Computed values

r2SCAN+rVV10 run on Er₂HfS₅ in C2/m finished: formation energy = -2.15 eV per atom
r²SCAN run on LuSn₄ in R3̄m finished: formation energy = -0.11 eV per atom
r²SCAN run on Cd2TeS in R3m finished: formation energy = -0.64 eV per atom
r²SCAN run on Er2MoO6 in P2/c finished: formation energy = -3.25 eV per atom
r2SCAN+rVV10 run on Cs2LiCoH6 in P-3m1 finished: formation energy = -0.39 eV per atom
r²SCAN run on RbB₂AsO₆ in R3̄ finished: formation energy = -2.08 eV per atom
r²SCAN run on ZnBe₂S₃ in Imm2 finished: formation energy = -1.12 eV per atom
r²SCAN run on GeSeS in P2₁/c finished: formation energy = -0.35 eV per atom
r2SCAN+U run on Cr₅O₁₂ in Pbcn finished: formation energy = -1.82 eV per atom; vs experiment: formation enthalpy -2888.9 kJ/mol (298 K)
r2SCAN+rVV10 run on Zr₃Te₄ in R3m finished: formation energy = -1.02 eV per atom
r2SCAN+rVV10 run on Ba₃Bi₄O₁₂ in Im3̄m finished: formation energy = -1.81 eV per atom
HSE run on Pb₄HfTi₃O₁₂ in R3̄m finished: formation energy = -2.21 eV per atom
r2SCAN+rVV10 run on LiLa₃Y₃Al₃Se₁₄ in P1 finished: formation energy = -1.76 eV per atom
r2SCAN+U run on delafossite CuInO₂ finished: formation energy = -1.42 eV per atom
r²SCAN run on YScSbSe in R3m finished: formation energy = -1.57 eV per atom
r2SCAN+rVV10 run on PbSnGeTe3 in P3m1 finished: formation energy = -0.25 eV per atom